First-principles data

We ran r²SCAN+rVV10 on RbPdPSe₄ (space group I4/mcm, no. 140) and found that its minimum phosphorus–selenium bond distance d_min is 2.22 Å, its minimum palladium–selenium bond distance d_min is 2.45 Å and its minimum rubidium–selenium bond distance d_min is 3.51 Å.
When C14 Laves phase KAu₂ (space group P6₃/mmc, no. 194) is calculated with r²SCAN, the PDOS(EF) of gold 5d orbitals per eV per atom of Au is 0.056.
We ran r²SCAN on Sr₆CaHf(BO₃)₆ (space group R3̄, no. 148) and found that its Vzz at the B nucleus is 2.65 ×10²¹ V/m², its electric field gradient asymmetry η at the boron nucleus is 0.36, its magnitude of e²qQ/h at the B site is 2.60 MHz and its B NQR frequency ν_NQR (highest line) is 1.33 MHz.
When Nb₆CrRu₅ (space group Cmmm, no. 65) is calculated with r²SCAN, the average QTAIM charge of Nb is 1.01 e, the average QTAIM charge of Cr is -0.18 e and the average QTAIM charge of Ru is -1.18 e.
We ran r²SCAN on KGaH₃BP₂O₁₀ (space group C2/c, no. 15) and found that its incompressibility is 68 GPa.
We ran r²SCAN on Ba₄IrAg₂ (space group C2/m, no. 12) and found that its computed Eg is 0.00 eV.
We ran r²SCAN+U on Sr₃Cu₂RuO₉ (space group P3̄m1, no. 164) and found that its Cu 3d orbital occupancy per atom is 8.9, its occupied Cu 3d band center relative to the Fermi level is -5.01 eV, its Ru 4d orbital occupancy per atom is 5.4, its occupied Ru 4d band center relative to the Fermi level is -5.02 eV, its O 2p orbital occupancy per atom is 5.0 and its occupied O 2p band center relative to the Fermi level is -2.72 eV.
We ran r²SCAN on Sc₄Ir₂CuZn (space group R3̄m, no. 166) and found that its wavelength of the reflectance dip is 540 nm and its R at the reflectance dip is 35 %.
When K₃SrCe₂O₆ (space group C2/m, no. 12) is calculated with HSE, the computed Eg is 0.55 eV.
We ran r²SCAN on Nb12InSn3 (space group Pmmm) and found that its Nb–Nb nearest-neighbor distance is 2.64 Å, its minimum niobium–tin bond distance d_min is 2.96 Å and its minimum niobium–indium bond distance d_min is 2.97 Å.
We ran r²SCAN shifted to the HSE06 gap on SbP2O7 (space group P21/c) and found that its real part of the refractive index for E ∥ b at 589 nm is 1.72, its RI at 589 nm (25° from the c axis) is 1.72 and its RI at 589 nm (vibration direction 25° from a) is 1.74.
We ran r²SCAN shifted to the HSE06 gap on Ca3Ga4O9 (space group Cmm2) and found that its lowest photon energy with direct absorption coefficient α_dir ≥ 1 μm⁻¹ is 4.62 eV, its computed excess of the optical onset over the energy gap is 0.19 eV, its lowest photon energy with direct absorption coefficient α_dir ≥ 10 μm⁻¹ is 5.61 eV, its α_dir(589 nm) is 0.00 per μm and its η_max of an ideal 0.5 μm thick solar cell (direct transitions only) is 0.0 %.
When Ba₂Co₂ClF₇ (space group P2₁/m, no. 11) is calculated with HSE, the computed Eg is 4.93 eV.
When Mn₂Pd₈Ga (space group Immm, no. 71) is calculated with r²SCAN, the cell volume per atom is 15.2 Å³/atom.
When Zr₂FeCu (space group Fm3̄m, no. 225) is calculated with r²SCAN, the interband imaginary permittivity ε″ at 0.5 eV is 57, the interband imaginary permittivity ε″ at 0.75 eV is 34, the interband imaginary permittivity ε″ at 1 eV is 35, the interband imaginary permittivity ε″ at 1.25 eV is 26, the interband imaginary permittivity ε″ at 1.5 eV is 18 and the interband imaginary permittivity ε″ at 2 eV is 16.
When BaPd2P2 (space group P4/mmm) is calculated with r²SCAN, the reflectivity at 450 nm is 31 %, the reflectivity at 550 nm is 31 %, the reflectivity at 633 nm is 32 % and the reflectivity at 650 nm is 32 %.
We ran r²SCAN+U on KTiVF6 (space group C2/c) and found that its mean local plus induced spin moment per Ti atom is 1 Bohr magnetons and its mean local plus induced spin moment per V atom is 3 Bohr magnetons.
When antiperovskite Fe₃SnN (space group Pm3̄m, no. 221) is calculated with r²SCAN, the wavelength of the reflectance dip is 610 nm and the R at the reflectance dip is 50 %.
We ran r²SCAN on CuInGa (space group P4/nmm, no. 129) and found that its Cu 3d orbital occupancy per atom is 9.7, its occupied Cu 3d band center relative to the Fermi level is -3.73 eV, its In 5s orbital occupancy per atom is 1.1, its occupied In 5s band center relative to the Fermi level is -5.84 eV, its In 5p orbital occupancy per atom is 2.1 and its occupied In 5p band center relative to the Fermi level is -3.70 eV.
When La₂FeCuN (space group P4/mmm, no. 123) is calculated with r²SCAN, the reflectivity at 450 nm is 47 %, the reflectivity at 550 nm is 47 %, the reflectivity at 633 nm is 46 % and the reflectivity at 650 nm is 47 %.
When C29H33BNO2P (space group P1) is calculated with r²SCAN+rVV10, the computed smallest direct gap is 3.57 eV.
When LaRh₂AsP (space group P4/nmm, no. 129) is calculated with r²SCAN, the reflectivity at 450 nm is 42 %, the reflectivity at 550 nm is 42 %, the reflectivity at 633 nm is 52 % and the reflectivity at 650 nm is 52 %.
When Tl₂MnAs₂S₅ (space group Cmce, no. 64) is calculated with r²SCAN, the incompressibility is 20 GPa.
When Pt₅AuZn₄ (space group P4/mmm, no. 123) is calculated with r²SCAN, the stiffness coefficient c11 is 304 GPa, the stiffness coefficient c12 is 122 GPa, the stiffness coefficient c13 is 179 GPa, the stiffness coefficient c33 is 225 GPa, the stiffness coefficient c44 is 76.3 GPa and the stiffness coefficient c66 is 54.3 GPa.